Relaxed structures from a DFT study of Hf(CH3)(NH2)Cp2 adsorbed on Hf/N-terminated HfN(100)

They can include metastable forms and reference structures, such as a clean host or a free molecule. Learned potentials proposed many of the starting structures, and made any amorphous part.

A slab (C11H15Hf61N61), relaxed in rev-vdW-DF2 with the first 60 atoms held:
148
Lattice="13.205 0 0 -6.2141 11.6514 0 0 0 27.5" pbc="T T F"
N 0.01 0 6
Hf 8.166 0.388 6
N 3.117 0.777 6
Hf 11.273 1.165 6
N 6.224 1.554 6
Hf 1.175 1.942 6
N 9.331 2.33 6
Hf 4.282 2.719 6
N -0.767 3.107 6
Hf 7.389 3.495 6
N 2.34 3.884 6
Hf 10.496 4.272 6
N 5.447 4.661 6
Hf 0.398 5.049 6
N 8.554 5.437 6
Hf 3.505 5.826 6
N -1.544 6.214 6
Hf 6.613 6.603 6
N 1.563 6.991 6
Hf -3.485 7.379 6
N 4.671 7.768 6
Hf -0.378 8.156 6
N 7.778 8.544 6
Hf 2.729 8.933 6
N -2.32 9.321 6
Hf 5.836 9.71 6
N 0.787 10.098 6
Hf -4.262 10.486 6
N 3.894 10.875 6
Hf -1.155 11.263 6
Hf 0.01 0 8.265
N 8.166 0.388 8.265
Hf 3.117 0.777 8.265
N 11.273 1.165 8.265
Hf 6.224 1.554 8.265
N 1.175 1.942 8.265
Hf 9.331 2.33 8.265
N 4.282 2.719 8.265
Hf -0.767 3.107 8.265
N 7.389 3.495 8.265
Hf 2.34 3.884 8.265
N 10.496 4.272 8.265
Hf 5.447 4.661 8.265
N 0.398 5.049 8.265
Hf 8.554 5.437 8.265
N 3.505 5.826 8.265
Hf -1.544 6.214 8.265
N 6.613 6.603 8.265
Hf 1.563 6.991 8.265
N -3.485 7.379 8.265
Hf 4.671 7.768 8.265
N -0.378 8.156 8.265
Hf 7.778 8.544 8.265
N 2.729 8.933 8.265
Hf -2.32 9.321 8.265
N 5.836 9.71 8.265
Hf 0.787 10.098 8.265
N -4.262 10.486 8.265
Hf 3.894 10.875 8.265
N -1.155 11.263 8.265
Hf 8.166 0.39 10.523
Hf 11.269 1.164 10.525
Hf 1.179 1.942 10.525
Hf 4.282 2.721 10.52
Hf 7.399 3.516 10.526
Hf 10.487 4.298 10.527
Hf 0.39 5.056 10.523
Hf 3.503 5.823 10.53
Hf 6.636 6.605 10.537
Hf -0.405 8.15 10.518
Hf 2.724 8.932 10.531
Hf 5.841 9.704 10.529
Hf -4.256 10.463 10.531
Hf -1.171 11.244 10.527
N 3.117 0.769 10.568
N 6.222 1.554 10.579
N 9.333 2.341 10.567
N -0.774 3.115 10.569
N 2.335 3.886 10.562
N 5.453 4.665 10.569
N 8.56 5.439 10.565
N -1.549 6.217 10.596
N 1.553 6.995 10.569
N 4.674 7.765 10.566
N 7.783 8.54 10.579
N -2.318 9.318 10.57
N 0.778 10.092 10.565
N 3.894 10.871 10.565
N -6.201 11.647 10.562
Hf -3.481 7.383 10.669
Hf 0.005 0.021 12.703
Hf 3.11 0.791 12.711
Hf 6.224 1.554 12.718
Hf 9.334 2.314 12.708
Hf -0.76 3.085 12.705
Hf 2.345 3.88 12.711
Hf 5.429 4.659 12.714
Hf 1.565 6.995 12.722
Hf 4.647 7.758 12.709
Hf 0.797 10.103 12.705
Hf 3.885 10.878 12.715
N 7.381 3.481 12.824
N 10.512 4.252 12.799
N 0.408 5.028 12.793
N 6.578 6.595 12.842
N -0.36 8.16 12.76
Hf 7.75 8.568 12.803
N 5.812 9.721 12.819
N -4.271 10.525 12.825
N -1.143 11.284 12.814
N 8.162 0.39 12.854
N 11.269 1.164 12.857
N 1.175 1.944 12.859
N 4.284 2.717 12.853
Hf 8.533 5.425 12.864
N 3.497 5.822 12.867
Hf -1.498 6.213 12.851
N -3.475 7.371 12.926
N 2.721 8.936 12.861
Hf -2.322 9.338 12.874
H 6.761 9.211 14.792
H -1.489 4.946 15.028
H 0.924 6.075 15.019
N 8.89 5.38 15.076
H -0.829 9.234 15.068
Hf -3.595 7.525 15.17
C -1.917 9.344 15.225
H 9.591 4.655 15.262
H -2.136 10.415 15.381
C -1.273 5.93 15.473
C 7.49 8.771 15.492
C 0.075 6.41 15.621
H 8.092 5.158 15.676
H 6.589 6.768 15.903
H -4.37 10.504 15.93
C 7.29 7.547 16.2
H -2.035 8.901 16.234
C -4.732 9.519 16.211
C -1.986 6.365 16.678
C 0.166 7.168 16.8
H -2.81 5.802 17.118
H 1.054 7.695 17.147
C 8.161 7.529 17.31
C -4.317 8.75 17.32
C -1.067 7.114 17.463
H 8.271 6.717 18.026
H -3.557 9.033 18.044
H -1.29 7.569 18.428

A slab (C11H15Hf61N61), relaxed in rev-vdW-DF2 with the first 60 atoms held:
148
Lattice="13.205 0 0 -6.2141 11.6514 0 0 0 27.5" pbc="T T F"
N 0.01 0 6
Hf 8.166 0.388 6
N 3.117 0.777 6
Hf 11.273 1.165 6
N 6.224 1.554 6
Hf 1.175 1.942 6
N 9.331 2.33 6
Hf 4.282 2.719 6
N -0.767 3.107 6
Hf 7.389 3.495 6
N 2.34 3.884 6
Hf 10.496 4.272 6
N 5.447 4.661 6
Hf 0.398 5.049 6
N 8.554 5.437 6
Hf 3.505 5.826 6
N -1.544 6.214 6
Hf 6.613 6.603 6
N 1.563 6.991 6
Hf -3.485 7.379 6
N 4.671 7.768 6
Hf -0.378 8.156 6
N 7.778 8.544 6
Hf 2.729 8.933 6
N -2.32 9.321 6
Hf 5.836 9.71 6
N 0.787 10.098 6
Hf -4.262 10.486 6
N 3.894 10.875 6
Hf -1.155 11.263 6
Hf 0.01 0 8.265
N 8.166 0.388 8.265
Hf 3.117 0.777 8.265
N 11.273 1.165 8.265
Hf 6.224 1.554 8.265
N 1.175 1.942 8.265
Hf 9.331 2.33 8.265
N 4.282 2.719 8.265
Hf -0.767 3.107 8.265
N 7.389 3.495 8.265
Hf 2.34 3.884 8.265
N 10.496 4.272 8.265
Hf 5.447 4.661 8.265
N 0.398 5.049 8.265
Hf 8.554 5.437 8.265
N 3.505 5.826 8.265
Hf -1.544 6.214 8.265
N 6.613 6.603 8.265
Hf 1.563 6.991 8.265
N -3.485 7.379 8.265
Hf 4.671 7.768 8.265
N -0.378 8.156 8.265
Hf 7.778 8.544 8.265
N 2.729 8.933 8.265
Hf -2.32 9.321 8.265
N 5.836 9.71 8.265
Hf 0.787 10.098 8.265
N -4.262 10.486 8.265
Hf 3.894 10.875 8.265
N -1.155 11.263 8.265
Hf 8.159 0.382 10.516
Hf 11.293 1.17 10.503
Hf 1.166 1.959 10.509
Hf 4.27 2.733 10.52
Hf 7.385 3.497 10.516
Hf 10.527 4.277 10.525
Hf 3.487 5.824 10.529
Hf 6.616 6.614 10.527
Hf -3.473 7.373 10.534
Hf -0.381 8.124 10.546
Hf 2.717 8.913 10.542
Hf 5.844 9.729 10.53
Hf -4.28 10.496 10.534
Hf -1.152 11.258 10.522
N 0.013 0.018 10.631
N 3.115 0.781 10.568
N 6.216 1.556 10.563
N 9.338 2.332 10.574
N -0.762 3.115 10.607
N 2.344 3.877 10.558
N 5.443 4.67 10.56
Hf 0.405 5.04 10.634
N 8.564 5.431 10.569
N -1.55 6.205 10.571
N 1.555 6.975 10.568
N 4.671 7.774 10.564
N 7.783 8.551 10.578
N -2.322 9.319 10.574
N 0.78 10.086 10.557
N 3.891 10.878 10.573
Hf 3.133 0.772 12.702
N 11.193 1.152 12.709
Hf 6.224 1.553 12.708
N 1.24 1.953 12.7
Hf 9.297 2.326 12.699
Hf 5.468 4.668 12.701
Hf 8.532 5.442 12.706
Hf 4.691 7.768 12.708
Hf 7.776 8.557 12.728
Hf -2.324 9.329 12.717
Hf 0.773 10.105 12.706
Hf 3.875 10.864 12.713
N 8.159 0.385 12.845
N 4.315 2.71 12.794
N 10.478 4.234 12.773
N 3.539 5.835 12.822
Hf 1.588 7.025 12.775
N -3.501 7.381 12.841
Hf 0 0.044 12.88
Hf -0.738 2.992 12.927
N 7.386 3.497 12.854
Hf 2.381 3.892 12.852
N 0.39 5.027 12.934
Hf -1.568 6.207 12.87
N 6.619 6.615 12.861
N -0.392 8.165 12.853
N 2.738 8.942 12.854
N 5.836 9.731 12.858
N -4.267 10.507 12.874
N -1.154 11.264 12.856
H 2.183 7.926 14.854
H 11.873 0.625 14.992
C -0.465 1.33 15.045
H 2.573 2.413 15.075
H 11.226 2.977 15.137
N -1.652 5.711 15.084
C 2.548 3.512 15.183
H -2.379 4.992 15.167
Hf 0.477 4.966 15.198
C -0.897 2.782 15.276
H 3.593 3.864 15.26
C 1.71 7.199 15.53
H -1.912 6.455 15.735
H -0.337 8.049 15.787
H 3.441 5.903 16.096
C 0.435 7.369 16.143
C 0.444 1.073 16.165
H 2.144 3.633 16.203
H 0.985 0.133 16.307
C 2.426 6.233 16.297
C -0.332 3.233 16.577
C 0.49 2.126 17.038
H -0.963 3.762 17.306
C 0.359 6.499 17.252
C 1.594 5.801 17.354
H -0.5 6.366 17.906
H 1.077 2.145 17.959
H 1.848 5.061 18.109

A slab (C11H15Hf61N61), relaxed in rev-vdW-DF2 with the first 60 atoms held:
148
Lattice="13.205 0 0 -6.2141 11.6514 0 0 0 27.5" pbc="T T F"
N 0.01 0 6
Hf 8.166 0.388 6
N 3.117 0.777 6
Hf 11.273 1.165 6
N 6.224 1.554 6
Hf 1.175 1.942 6
N 9.331 2.33 6
Hf 4.282 2.719 6
N -0.767 3.107 6
Hf 7.389 3.495 6
N 2.34 3.884 6
Hf 10.496 4.272 6
N 5.447 4.661 6
Hf 0.398 5.049 6
N 8.554 5.437 6
Hf 3.505 5.826 6
N -1.544 6.214 6
Hf 6.613 6.603 6
N 1.563 6.991 6
Hf -3.485 7.379 6
N 4.671 7.768 6
Hf -0.378 8.156 6
N 7.778 8.544 6
Hf 2.729 8.933 6
N -2.32 9.321 6
Hf 5.836 9.71 6
N 0.787 10.098 6
Hf -4.262 10.486 6
N 3.894 10.875 6
Hf -1.155 11.263 6
Hf 0.01 0 8.265
N 8.166 0.388 8.265
Hf 3.117 0.777 8.265
N 11.273 1.165 8.265
Hf 6.224 1.554 8.265
N 1.175 1.942 8.265
Hf 9.331 2.33 8.265
N 4.282 2.719 8.265
Hf -0.767 3.107 8.265
N 7.389 3.495 8.265
Hf 2.34 3.884 8.265
N 10.496 4.272 8.265
Hf 5.447 4.661 8.265
N 0.398 5.049 8.265
Hf 8.554 5.437 8.265
N 3.505 5.826 8.265
Hf -1.544 6.214 8.265
N 6.613 6.603 8.265
Hf 1.563 6.991 8.265
N -3.485 7.379 8.265
Hf 4.671 7.768 8.265
N -0.378 8.156 8.265
Hf 7.778 8.544 8.265
N 2.729 8.933 8.265
Hf -2.32 9.321 8.265
N 5.836 9.71 8.265
Hf 0.787 10.098 8.265
N -4.262 10.486 8.265
Hf 3.894 10.875 8.265
N -1.155 11.263 8.265
Hf 8.177 0.38 10.536
Hf 11.274 1.144 10.543
Hf 1.171 1.933 10.535
Hf 4.282 2.72 10.53
Hf 7.385 3.497 10.53
Hf 10.496 4.274 10.529
Hf 0.399 5.051 10.528
Hf 3.504 5.824 10.528
Hf 6.613 6.601 10.531
Hf -3.482 7.377 10.529
Hf -0.377 8.155 10.53
Hf 2.735 8.947 10.536
Hf 5.828 9.729 10.545
Hf -4.27 10.492 10.535
Hf -1.154 11.264 10.53
N 0.012 0 10.557
N 3.118 0.777 10.568
N 6.229 1.55 10.579
N 9.334 2.327 10.571
N -0.77 3.103 10.568
N 2.336 3.88 10.571
N 5.445 4.661 10.566
N 8.554 5.437 10.565
N -1.541 6.213 10.567
N 1.569 6.997 10.581
N 4.672 7.772 10.568
N 7.775 8.547 10.567
N -2.323 9.323 10.571
N 0.787 10.098 10.571
N 3.89 10.874 10.568
Hf 3.119 0.776 12.721
Hf 6.219 1.557 12.731
Hf 9.328 2.342 12.714
Hf -0.765 3.116 12.715
Hf 2.343 3.885 12.724
Hf 5.449 4.659 12.722
Hf 8.553 5.438 12.721
Hf -1.546 6.215 12.723
Hf 1.558 6.985 12.734
Hf 4.673 7.756 12.712
Hf 7.783 8.539 12.712
Hf -2.32 9.319 12.723
Hf 0.777 10.096 12.722
Hf 0.02 0.001 12.761
N 8.158 0.394 12.842
N 11.269 1.179 12.843
N 1.181 1.95 12.844
N 2.725 8.923 12.835
Hf 3.91 10.881 12.83
N 4.282 2.719 12.858
N 7.388 3.497 12.857
N 10.496 4.274 12.858
N 0.399 5.05 12.855
N 3.505 5.824 12.854
N 6.613 6.601 12.862
N -3.484 7.378 12.856
N -0.381 8.155 12.852
N 5.838 9.696 12.85
N -4.254 10.483 12.851
N -1.157 11.263 12.851
H 12.631 0.823 14.886
H 7.041 10.735 14.999
H 3.151 9.791 15.164
N 3.522 10.749 15.198
H 2.691 11.355 15.192
C 12.971 0.002 15.553
H 5.823 8.318 15.596
H 9.347 1.975 15.81
H 0.667 0.366 16.073
H -1.274 2.569 16.27
C 5.628 8.724 16.59
C 9.918 1.706 16.7
Hf 4.921 11.136 16.793
C 11.273 2.02 16.941
H 3.452 8.292 16.906
H 7.635 9.514 17.189
C 4.385 8.715 17.274
C 6.586 9.359 17.426
C 9.421 0.98 17.819
H 8.409 0.599 17.936
C 11.631 1.487 18.208
C 4.563 9.371 18.517
C 5.931 9.763 18.613
H -0.594 1.558 18.676
C 10.48 0.862 18.758
H 3.796 9.524 19.272
H 6.39 10.281 19.452
H 10.419 0.38 19.73

A slab (C11H15Hf61N61), relaxed in rev-vdW-DF2 with the first 60 atoms held:
148
Lattice="13.205 0 0 -6.2141 11.6514 0 0 0 27.5" pbc="T T F"
N 0.01 0 6
Hf 8.166 0.388 6
N 3.117 0.777 6
Hf 11.273 1.165 6
N 6.224 1.554 6
Hf 1.175 1.942 6
N 9.331 2.33 6
Hf 4.282 2.719 6
N -0.767 3.107 6
Hf 7.389 3.495 6
N 2.34 3.884 6
Hf 10.496 4.272 6
N 5.447 4.661 6
Hf 0.398 5.049 6
N 8.554 5.437 6
Hf 3.505 5.826 6
N -1.544 6.214 6
Hf 6.613 6.603 6
N 1.563 6.991 6
Hf -3.485 7.379 6
N 4.671 7.768 6
Hf -0.378 8.156 6
N 7.778 8.544 6
Hf 2.729 8.933 6
N -2.32 9.321 6
Hf 5.836 9.71 6
N 0.787 10.098 6
Hf -4.262 10.486 6
N 3.894 10.875 6
Hf -1.155 11.263 6
Hf 0.01 0 8.265
N 8.166 0.388 8.265
Hf 3.117 0.777 8.265
N 11.273 1.165 8.265
Hf 6.224 1.554 8.265
N 1.175 1.942 8.265
Hf 9.331 2.33 8.265
N 4.282 2.719 8.265
Hf -0.767 3.107 8.265
N 7.389 3.495 8.265
Hf 2.34 3.884 8.265
N 10.496 4.272 8.265
Hf 5.447 4.661 8.265
N 0.398 5.049 8.265
Hf 8.554 5.437 8.265
N 3.505 5.826 8.265
Hf -1.544 6.214 8.265
N 6.613 6.603 8.265
Hf 1.563 6.991 8.265
N -3.485 7.379 8.265
Hf 4.671 7.768 8.265
N -0.378 8.156 8.265
Hf 7.778 8.544 8.265
N 2.729 8.933 8.265
Hf -2.32 9.321 8.265
N 5.836 9.71 8.265
Hf 0.787 10.098 8.265
N -4.262 10.486 8.265
Hf 3.894 10.875 8.265
N -1.155 11.263 8.265
Hf 8.165 0.409 10.544
Hf 11.262 1.174 10.535
Hf 1.175 1.941 10.53
Hf 4.29 2.713 10.535
Hf 7.398 3.477 10.544
Hf 10.49 4.258 10.536
Hf 0.397 5.051 10.53
Hf 3.502 5.828 10.529
Hf 6.612 6.604 10.531
Hf -3.484 7.381 10.528
Hf -0.379 8.155 10.529
Hf 2.729 8.931 10.529
Hf 5.84 9.709 10.53
Hf -4.261 10.485 10.53
Hf -1.151 11.272 10.536
N 0.005 0.003 10.58
N 3.116 0.777 10.568
N 6.223 1.553 10.558
N 9.335 2.331 10.568
N -0.767 3.107 10.571
N 2.343 3.882 10.57
N 5.45 4.658 10.565
N 8.554 5.433 10.566
N -1.549 6.208 10.581
N 1.561 6.992 10.567
N 4.671 7.768 10.565
N 7.78 8.544 10.566
N -2.316 9.325 10.572
N 0.79 10.103 10.57
N 3.892 10.878 10.572
Hf 3.116 0.778 12.721
Hf -0.756 3.109 12.722
Hf 2.341 3.886 12.723
Hf 5.441 4.667 12.71
Hf 8.552 5.449 12.71
Hf -1.537 6.22 12.734
Hf 1.566 6.99 12.723
Hf 4.672 7.767 12.721
Hf 7.777 8.546 12.721
Hf -2.322 9.32 12.725
Hf 0.786 10.091 12.717
Hf 3.898 10.864 12.715
Hf -6.199 11.648 12.732
N 8.17 0.376 12.846
N 11.281 1.16 12.84
Hf 6.214 1.554 12.76
Hf 9.315 2.326 12.828
N 7.387 3.51 12.848
N 10.5 4.282 12.838
N -1.16 11.256 12.847
N 1.177 1.942 12.851
N 4.274 2.723 12.85
N 0.401 5.05 12.851
N 3.504 5.827 12.856
N 6.612 6.604 12.862
N -3.485 7.381 12.855
N -0.378 8.156 12.855
N 2.729 8.931 12.857
N 5.837 9.708 12.855
N -4.262 10.486 12.858
H 6.81 0.765 14.915
H 6.197 2.51 14.985
H 10.132 3.381 15.149
H 10.51 1.795 15.195
N 9.713 2.444 15.2
H 7.289 4.893 15.517
C 6.468 1.602 15.561
H 3.528 11.111 15.796
H 5.559 1.258 16.081
C 7.548 4.538 16.516
H 0.99 10.774 16.621
H 9.728 5.02 16.679
C 3.105 11.483 16.73
Hf 8.3 2.143 16.797
C 8.827 4.599 17.123
C 1.771 11.304 17.161
H 5.593 3.745 17.269
C 6.652 3.929 17.437
C 10.013 0.576 17.725
H 11.059 0.874 17.689
C 7.838 0.296 18.417
C 8.736 4.001 18.404
C 7.383 3.596 18.602
C 9.098 0.854 18.772
H 6.926 0.342 19.007
H 9.55 3.898 19.117
H 6.984 3.118 19.493
H 9.321 1.394 19.688
